Computed values

compound	symmetry	theory	result
beta-tellurium dioxide	Pbca	DFT-r2SCAN	heavier-carrier mean m* 1.24 m0; ⟨m*⟩(heavier carrier)/⟨m*⟩(lighter carrier) 2.31
silver iodide	F$\bar{4}$3m	DFT-r2SCAN	heavier-carrier mean m* 0.86 m0
CaCd$_2$P$_2$ (calcium cadmium phosphide)	P$\bar{3}$m1	DFT-r2SCAN	heavier-carrier mean m* 0.48 m0
monoclinic indium monoselenide	-	r²SCAN+rVV10	heavier-carrier mean m* 0.34 m0
LiSb3O8	P21/c	DFT-r2SCAN	heavier-carrier mean m* 1.73 m0; ⟨m*⟩(heavier carrier)/⟨m*⟩(lighter carrier) 4.90
cesium zirconate	Cmcm	r²SCAN+rVV10	heavier-carrier mean m* 3.74 m0; ⟨m*⟩(heavier carrier)/⟨m*⟩(lighter carrier) 4.07
chalcopyrite zinc silicon arsenide	-	r²SCAN+rVV10	heavier-carrier mean m* 0.35 m0
TlCuZrSe$_3$ (thallium copper zirconium selenide)	Cmcm	DFT-r2SCAN	heavier-carrier mean m* 0.70 m0
GaBaSbO	P6$_3$mc	DFT-r2SCAN	heavier-carrier mean m* 0.49 m0
SrZn$_2$P$_2$ (strontium zinc phosphide)	P$\bar{3}$m1	DFT-r2SCAN	heavier-carrier mean m* 0.38 m0
BaMg$_2$Sb$_2$ (barium magnesium antimonide)	P$\bar{3}$m1	r²SCAN+rVV10	heavier-carrier mean m* 0.48 m0
HfS3	P21/m	r²SCAN+rVV10	heavier-carrier mean m* 0.86 m0
Tl2Pb2O3	I213	DFT-r2SCAN	heavier-carrier mean m* 1.13 m0
SnCsBrCl$_2$	P4/mbm	r²SCAN+rVV10	heavier-carrier mean m* 0.17 m0
Na$_2$Pb$_2$O$_3$ (sodium lead oxide)	C2/m	DFT-r2SCAN	heavier-carrier mean m* 3.04 m0
LiHg$_2$GaS$_4$ (lithium mercury gallium sulfide)	I$\bar{4}$2m	DFT-r2SCAN	heavier-carrier mean m* 0.88 m0